Calculated properties

Crystal; Symmetry; Theory; Aggregate shear-wave velocity VS [km/s]; Debye temperature ΘD from the average sound velocity [K]
CoCuTi2; Imm2; DFT-PBEsol; 2.168; 308.5
BaSr2Au3O6; C2/m; SevenNet-0 (machine-learned potential); 1.346; 162.8
Mn3FeRu2Ni3Ga3; Imm2; PET-OMat-S (machine-learned potential); 2.925; 418.8
TaRhPdAg; Pmmm; DFT-PBEsol; 2.167; 293.2
Al4GaN3O3; Pmm2; DFT-PBEsol; 4.177; 613.2
CaBr2Cl2; P-1; PET-MAD-S 1.6 (machine-learned potential); 1.479; 159.3
Ag2ZnSiSe2S2; Pc; DFT-PBEsol; 1.988; 238.8
Ge3Si4C7; R3m; DFT-HSE06; 6.391; 943.0